DFT results

We ran rev-vdW-DF2 on Sc(CH3NC(CH3)NCH2)(Me-amd) adsorbed on Al/Sc-terminated Al3Sc(111) (Me-amd: N,N'-dimethylacetamidinate) and found that its d_min(Sc–Al), adsorbate Sc to surface Al is 2.90 Å, its shortest bond from adsorbate Sc to surface Sc is 3.26 Å, its d_min(C–Al), adsorbate C to surface Al is 2.22 Å, its d_min(C–Sc), adsorbate C to surface Sc is 2.52 Å, its d_min(N–Sc), adsorbate N to surface Sc is 2.17 Å and its longest Sc-N bond length in the adsorbate is 2.38 Å.